DFT results

| Crystal | Case | Functional | Remark | Dissociation energy at 0 K [eV] |
|---|---|---|---|---|
| gas-phase dissociation nacnac → CH3NC(CH3)CHC(CH3)NCH2 + H | parent molecule: the neutral radical of the N,N'-dimethyl-2,4-pentanediiminato ligand | r2SCAN-D4//ωB97X-D3(BJ) | not checked against measurements | 2.30 |
| gas-phase dissociation GaH2(NEtMe) → GaH(NEtMe) + H | - | B2GP-PLYP-D3(BJ)//ωB97X-D3(BJ) | not checked against measurements | 3.41 |
| vapor-phase CO(OH)2 splitting into neutral HOCO and OH fragments | parent molecule: carbonic acid | PBE0-D3(BJ)//ωB97X-D3(BJ) | not checked against measurements | 4.74 |
| the gas-phase dissociation RuH(CO)2 → RuH(CO) + CO | - | B2GP-PLYP-D3(BJ)//ωB97X-D3(BJ) | not checked against measurements | 1.71 |
| the gas-phase dissociation WO(NH2)2 → W(NH2)2 + O | - | B2GP-PLYP-D3(BJ)//ωB97X-D3(BJ) | not checked against measurements; a ground state's spin is unsure | 8.30 |
| vapor-phase MnBr(CO) splitting into neutral MnBr and CO fragments | - | PBE0-D3(BJ)//ωB97X-D3(BJ) | not checked against measurements | 0.74 |
| the gas-phase dissociation Sn(NH2)4 → Sn(NH2)3 + NH2 | - | ωB97M-V//ωB97X-D3(BJ) | not checked against measurements | 3.14 |
| gas-phase dissociation WCp(CO) → W(CO) + Cp | - | PBE0-D3(BJ)//ωB97X-D3(BJ) | not checked against measurements; a ground state's spin is unsure | 4.53 |
| the gas-phase dissociation SiMe3I → SiMe3 + I | - | r2SCAN-D4//ωB97X-D3(BJ) | not checked against measurements | 3.42 |
| gas-phase dissociation CoCl2(PMe3) → CoCl2 + PMe3 | - | B2GP-PLYP-D3(BJ)//ωB97X-D3(BJ) | not checked against measurements | 1.37 |
| gas-phase dissociation MnMe(CO)2 → Mn(CO)2 + CH3 | - | CCSD(T)//ωB97X-D3(BJ) | not checked against measurements; spin-contaminated | 2.23 |
| vapor-phase GaCl(AsH3) splitting into neutral GaCl and AsH3 fragments | - | PBE0-D3(BJ)//ωB97X-D3(BJ) | not checked against measurements | 0.15 |
| vapor-phase MgCl(NH2) splitting into neutral MgCl and NH2 fragments | - | B2GP-PLYP-D3(BJ)//ωB97X-D3(BJ) | not checked against measurements | 3.48 |
| gas-phase dissociation AsH2Me → AsHMe + H | - | PBE0-D3(BJ)//ωB97X-D3(BJ) | not checked against measurements | 2.99 |
| vapor-phase SiH3OO splitting into neutral O2 and SiH3 fragments | parent molecule: silylperoxyl radical | r2SCAN-D4//ωB97X-D3(BJ) | not checked against measurements | 1.81 |
| gas-phase dissociation BH(NHMe)2 → B(NHMe)2 + H | - | ωB97M-V//ωB97X-D3(BJ) | not checked against measurements | 4.65 |